{"formula": "P-substituted Si dangling bond back-bonded to two C and one N near the interface between nitrided SiO2 and 4H-SiC(11-20)", "case": "0.7 Å deep in the 4H-SiC, measured from interface 2", "xc": "r2SCAN", "remark": "one site in one model; shallow levels aren't counted", "trap charge state in equilibrium with E_F at E_v of 4H-SiC [e]": 1, "lowest-formation-energy charge state at the 4H-SiC conduction band minimum [e]": 0.00}